Simulation summary

Crystal; Symmetry; Case; Theory; Formation energy [eV]
Zr4TaNb3N8; Amm2; neutral O interstitial defect, pure-element reservoirs, 32-atom supercell; DFT-r2SCAN; -0.32
NbPt5Pd2; I4/mmm; neutral Pt vacancy (next to 4 Nb and 8 Pt), pure-element reservoirs, 32-atom supercell; DFT-r2SCAN; 1.10